At the HSE06 level, Cs3Dy2ScTe6 (space group C2/m) (remark: 4f levels left out) shows a calculated band gap of 1.76 eV.
According to HSE06, YNb3S6 (space group P6_3/mcm) has a calculated band gap of 0.85 eV.
According to HSE06, BaPa4O10 (space group I4/mmm) has a calculated band gap of 0.00 eV.
At the HSE06 level, Na2AgMgF6 (space group P2_1/c) shows a calculated band gap of 3.15 eV.
At the r²SCAN+U level, copper(I) dichromate (space group Fdd2) shows a calculated band gap of 0.16 eV.
According to HSE06, CoMoSeO6 (space group P21212) has a calculated band gap of 3.79 eV.
According to HSE06, Pr2SiO4(CO3) (space group P-1) (remark: 4f levels left out) has a calculated band gap of 6.30 eV.
At the HSE06 level, CsCaInBr6 (space group P312) shows a calculated band gap of 4.12 eV.